Computed values

AlCTi₂ (P6₃/mmc), mode I cleavage on (10-10), MAX-phase structure, a corrugated cut whose sides interlock by 0.88 Å, with Al outermost on both sides; RPBE on rescaled r2SCAN geometries (remark: not checked against measurements; may be of another magnetic state; this cut was chosen for its relaxed work, and a flat one may break fewer bonds); rigid work of separation (both faces together, unrelaxed) 3.79 J/m²; peak traction (in rigid separation, estimated at r2SCAN's peak opening) 27.7 GPa